Calculated properties

* C$_6$H$_8$Cl$_2$N$_2$Pd (space group P2/c): LAK m$_h$* (harmonic average over directions) 1.176 m_e
* LuLa$_2$Mg$_3$N$_3$O$_3$ (space group C2/m): HISS (remark: doubtful) m$_h$* (harmonic average over directions) 0.634 m_e